DFT results

MnCuGa [P63/mmc], (11-20) surface, 8.2 Å film
functional: r2SCAN
average DOS within approximately ±0.2 eV of the Fermi level: 0.458 states/eV per atom
spin polarization near the Fermi level: -35.46 %
largest on-site spin moment: 4.107 μB

TaCo4Al3 [I4/mmm, No. 139], (100)-oriented surface, 4.1 Å film
functional: PBEsol+SOC
magnetization M: 0.0 μB/atom